Q: What does r²SCAN+rVV10 with HSE06 band edges give for iron at the yttrium position in barium yttrium silver selenide BaYAgSe3 (No. 63)?
A: The zero phonon line (electron capture at charge 0) is 1.31 eV, the relaxation energy (electron capture at charge 0) is 0.33 eV, the mean phonon energy (electron capture at charge 0) is 17 meV, the lower bound on the Huang Rhys factor (electron capture at charge 0) is 20.2, the classical barrier to nonradiative capture (electron capture at charge 0) is 0.71 eV and the emission peak if radiative (electron capture at charge 0) is 0.97 eV.

Task: estimate the r²SCAN+rVV10 result for the (001) surface plane of silver cadmium gallium selenide AgCd2GaSe4 (No. 121) (outermost layer half a plane of Cd, subsurface 2 Se).
Answer: outer atoms move out from slab middle (Cd) -1.39 Å

Q: What does hybrid DFT (HSE06) give for a random solid solution of CuIn0.233Sc0.767O2 (No. 166)?
A: The theoretical band gap with spin-orbit coupling is 3.22 eV, the least direct gap at the points calculated is 3.87 eV and the theoretical gap bowing is 1.65 eV.

Q: What does r²SCAN+rVV10 with HSE06 band edges give for a selenium vacancy in MoW2Te2Se4 (No. 187) (2h site at (1/3, 2/3, 0.25), under growth conditions most favorable to the defect)?
A: The formation energy with Fermi level in mid gap is 2.65 eV.

Task: estimate the DFT (r2SCAN) result for a random solid solution of Al0.5Mn0.5B2 (No. 191).
Answer: mean sizes of spin moments in atomic spheres (Mn) 3.21 μB

Task: estimate the r²SCAN with HSE06 band edges result for a phosphorus vacancy in SnCd2GeP4 (No. 82).
Answer: emission width at 300 K (electron capture at charge +1) 0.28 eV

Task: estimate the hybrid DFT (HSE06) result for a complex of nitrogen at the oxygen position and a silicon-on-hafnium antisite defect in zircon-type HfSiO4.
Answer: net spin moment (charge +3) 0 μB, net spin moment (charge +1) 0 μB, net spin moment (charge 0) 1 μB, net spin moment (charge -1) 0 μB, net spin moment (charge -2) 1 μB and net spin moment (charge -3) 0 μB

Task: estimate the r²SCAN+rVV10 result for the (211) surface plane of lanthanum antimonide La4Sb3 (No. 220) (outermost layer La, subsurface La and Sb).
Answer: work function 2.4 eV